With ωB97M-V/SMD//B3LYP-D4, we obtain for the first transition state in the aqueous cleavage of the Si-O bond of Si(NH2)2(OH)-OSiH3 (a cluster model of silicon oxynitride) by H3PO4 (3 further explicit waters, etchant at 1 mol/L, associative path; at this point: Si-O forms and 3 H transfers) a Si-O Wiberg bond order (bond to the leaving group) of 0.69, an intrinsic atomic orbital charge on the central Si of 1.81 e, an intrinsic atomic orbital charge on the leaving O of -1.02 e and a Si-O Wiberg bond order (forming bond) of 0.38.